Calculated properties

Crystal & Symmetry & Method & Density of states within about 0.2 eV of the Fermi level [states/eV per atom] \\
\hline
IrNiGe2 & Pmn21 & revPBE & 0.187 \\